r²SCAN run on Y2W3O12 [R-3c] finished: net magnetic moment μ = 0.00 Bohr magnetons per atom
HSE run on Bi3Cu(PO4)3Cl [P21/m] finished: net magnetic moment μ = 0.00 Bohr magnetons per atom
r²SCAN+U+rVV10 run on Ag2CuO4 [I41/a] finished: net magnetic moment μ = 0.00 Bohr magnetons per atom
r²SCAN run on ZnGa5TiN7 [Cm] finished: net magnetic moment μ = 0.00 Bohr magnetons per atom
r²SCAN+D4 run on simple cubic Sb finished: net magnetic moment μ = 0.00 Bohr magnetons per atom
r²SCAN run on Na2SrC3 [I4/mmm] finished: net magnetic moment μ = 0.00 Bohr magnetons per atom
r²SCAN run on SiO2 [P212121] finished: net magnetic moment μ = 0.00 Bohr magnetons per atom
r²SCAN run on Zr4TlC2Bi3 [R-3m] finished: net magnetic moment μ = 0.00 Bohr magnetons per atom
r²SCANh run on CaCeY7Mn7O24 [P1] finished: net magnetic moment μ = 0.70 Bohr magnetons per atom
GGA-PBEsol run on TaMo13As [P4/nmm] finished: net magnetic moment μ = 0.00 Bohr magnetons per atom
r²SCAN run on ZnSBr2 [C2] finished: net magnetic moment μ = 0.00 Bohr magnetons per atom
r²SCAN run on Ta10NbPd [P4/mmm] finished: net magnetic moment μ = 0.00 Bohr magnetons per atom
r²SCAN+U run on scheelite-type YVO4 finished: net magnetic moment μ = 0.00 Bohr magnetons per atom
r²SCAN run on Mg2Ti3Se8 [P213] finished: net magnetic moment μ = 0.00 Bohr magnetons per atom
r²SCAN run on AgBiO3 [R-3] finished: net magnetic moment μ = 0.00 Bohr magnetons per atom
HSE run on Mg2ZnTe3O12 [C2/m] finished: net magnetic moment μ = 0.00 Bohr magnetons per atom